Simulation summary

We ran HSE06 ΔSCF on r2SCAN+rVV10 geometries on a Sn atom (bonded to 4 N, and to 2 O of the surface) of intact adsorbed Sn(NMe2)4 on clean a-InGaZnO4 slab (coverage 0.86 per nm²) (remark: not checked against measurements; one small patch, and a learned potential made the glass) and found that its core-level Sn 3d5/2 binding-energy shift (relative to Sn bonded to 4 N in gaseous Sn(NMe2)4) is 1.09 eV.